Calculated properties

EV93 gives monoclinic Sn2Ge2SeTe3 (space group Pm, monoclinic) (-0.8% uniaxial strain along [010]) a calculated band gap of 0.45 eV.
PBEsol+DMFT predicts that tetrataenite (NiFe) (+3.38% shear strain between [100] and [001]) has a calculated band gap of 0.00 eV.